Computed values

Pd$_9$Au$_2$Ag (P4/mmm, tetragonal), Co substitutional on Au, 1 in 4 / PBEsol / density of states within about 0.4 eV of the Fermi energy 1.189 states/eV per atom / degree of spin polarisation around E$_F$ -17.87 % / maximum atom-resolved spin moment 2.206 μB
La$_4$Ge$_3$ (I$\bar{4}$3d, cubic), Bi substitutional on Ge, 1 in 12 / r2SCAN (remark: doubtful) / density of states within about 0.4 eV of the Fermi energy 0.545 states/eV per atom
Ti$_5$Mo$_3$N$_4$ (Pmm2, orthorhombic) / PBEsol / density of states within about 0.4 eV of the Fermi energy 0.678 states/eV per atom
Nb3S4 (P63/m), Al substituting for Nb, 1 in 12 / GFN1-xTB (tight binding) / density of states within about 0.4 eV of the Fermi energy 0.910 states/eV per atom
Pd13Te3 (Fd-3m), In substituting for Pd (next to 10 Pd and 4 Te), 1 in 26 / MN15-L / density of states within about 0.4 eV of the Fermi energy 0.518 states/eV per atom
Hf$_2$Ta$_2$C$_3$N (Pmmm, orthorhombic), neutral Ta-on-Hf antisite defect (next to 4 C and 2 N), 32-atom cell / PBEsol / density of states within about 0.4 eV of the Fermi energy 0.268 states/eV per atom
Ti5Ru4Al (P4/mmm), neutral H interstitial, 40-atom cell / HSE06 / density of states within about 0.4 eV of the Fermi energy 0.312 states/eV per atom
Nb12Cu3Pb (Fm-3) / PBEsol / density of states within about 0.4 eV of the Fermi energy 1.213 states/eV per atom / energy of mixing ΔE$_{mix}$ (reference states: Nb$_3$Cu and Nb$_3$Pb, both in space group Pm$\bar{3}$n) 30.59 meV/atom
LaNi$_2$GeN (C2/c, monoclinic), neutral N vacancy, 30-atom cell / PBEsol / density of states within about 0.4 eV of the Fermi energy 0.616 states/eV per atom
ordered CoGe$_{0.625}$Si$_{0.375}$ (R3, rhombohedral), Pd substitutional on Co (site 4 of 4), 1 in 16 / r2SCAN+rVV10 / density of states within about 0.4 eV of the Fermi energy 0.353 states/eV per atom
Nb$_4$GaC$_2$P (P$\bar{6}$m2, hexagonal), neutral C vacancy, 32-atom cell / PBEsol / density of states within about 0.4 eV of the Fermi energy 0.419 states/eV per atom
Sc8SnSb5 (I-4) / TM / density of states within about 0.4 eV of the Fermi energy 0.921 states/eV per atom
Y$_2$C (Fd$\bar{3}$m, cubic) / r2SCAN+SOC / density of states within about 0.4 eV of the Fermi energy 0.775 states/eV per atom
Ca$_2$Ag$_5$Zn$_2$ (P4/mmm, tetragonal) / PBEsol / density of states within about 0.4 eV of the Fermi energy 0.385 states/eV per atom
CaPt$_4$Al$_6$ (P$\bar{6}$m2, hexagonal), Ge substitutional on Al (5-fold site), 1 in 18 / TM / density of states within about 0.4 eV of the Fermi energy 0.360 states/eV per atom
BaTi$_4$S$_8$ (R$\bar{3}$m, rhombohedral), Se substitutional on S (site 1 of 2), 3.12% Se / r2SCAN / density of states within about 0.4 eV of the Fermi energy 0.516 states/eV per atom
CaCu$_2$O$_3$ (Pmmn, orthorhombic), Cl substitutional on O (4-fold site), 1 in 24 / LDA / density of states within about 0.4 eV of the Fermi energy 0.264 states/eV per atom
Y2V2O7 (Fd-3m), Mo substituting for Y, 1 in 8 / HSE06 / density of states within about 0.4 eV of the Fermi energy 0.028 states/eV per atom / degree of spin polarisation around E$_F$ 99.95 % / total magnetic moment per cell 11 μB / maximum atom-resolved spin moment 1.496 μB
Sc$_3$SnO (Pm$\bar{3}$m, cubic), H substitutional on O, 1 in 8 / AM05 / density of states within about 0.4 eV of the Fermi energy 0.895 states/eV per atom
TaCo2 (Fd-3m), Hf substituting for Ta, 1 in 8 / LDA / density of states within about 0.4 eV of the Fermi energy 1.390 states/eV per atom / degree of spin polarisation around E$_F$ -8.02 % / maximum atom-resolved spin moment 0.270 μB
Y$_2$Ni$_6$AlTl$_3$ (C2/m, monoclinic) / LDA / density of states within about 0.4 eV of the Fermi energy 0.871 states/eV per atom
Pt$_2$Se$_3$ (C2/m, monoclinic), neutral Pt vacancy (next to 6 Se), 30-atom cell / r2SCAN+D3(BJ) / density of states within about 0.4 eV of the Fermi energy 0.439 states/eV per atom
TiHf$_5$NbC$_7$ (Cm, monoclinic), neutral Nb-on-Hf antisite defect (site 5 of 5), 42-atom cell / HSE06 / density of states within about 0.4 eV of the Fermi energy 0.154 states/eV per atom
ordered HfSe$_{1.75}$Te$_{0.25}$ (P3m1, trigonal), P substitutional on Se (site 4 of 7), 1 in 21 / rev-vdW-DF2 (remark: doubtful: the average over energy may be far from the value at the Fermi level itself, and can even change the other way) / density of states within about 0.4 eV of the Fermi energy 0.201 states/eV per atom